Q: What does r2SCAN+rVV10 give for aniline adsorbed on bare α-quartz SiO2(0001), closed by siloxane bridges (adsorbed as the whole molecule, 0.70 per square nanometre)?
A: The shortest nonbonded distance from adsorbate N to surface Si is 3.24 Å.

Q: What does r2SCAN+rVV10 give for pyridine adsorbed on Si(100)-(2×1), with one H on each dimer atom (coverage 0.85 per nm², intact)?
A: The shortest nonbonded distance from adsorbate N to surface Si is 3.52 Å.